First-principles data

* HfCoNiSi2 (space group F222), F222 order: DFT-PBEsol formation energy -0.80 eV/atom
* InGa2PAs2 (space group Imm2, No. 44): PET-OMat-S (machine-learned potential) shear modulus (Hill average) 34.30 GPa, Young's modulus (Hill average) 86.53 GPa, Poisson's ratio (Hill average) 0.261, Vickers hardness (empirical estimate) 5.180 GPa, longitudinal speed of sound in a polycrystal 4.657 km/s, transverse speed of sound in a polycrystal 2.647 km/s